β-Si3N4(0001) with 6.0 NH2 and 6.0 NH per nm², C atom (in a molecule with no bond to the surface; bonded to 3 H and O; one of 3 alike) of intact adsorbed SiPh(OMe)3, coverage 0.67 per nm²; r2SCAN on r2SCAN+rVV10 geometries; atoms-in-molecules (AIM) charge on C in the ground state: 0.49 e; final-state Bader charge of C, including the core-hole charge: -0.57 e; Bader electron gain ΔN of the adsorbate in response to core ionization (overestimates the transferred charge): 0.05; max–min spread in initial-state C 1s chemical shifts among like atoms: 0.19 eV